Calculated properties

Q: What does r2SCAN+rVV10 give for amorphous Al31Ti24B23Si22 oxide (remark: a learned potential made the glass)?
A: The longitudinal acoustic velocity is 5.97 km/s and the transverse elastic wave velocity is 3.34 km/s.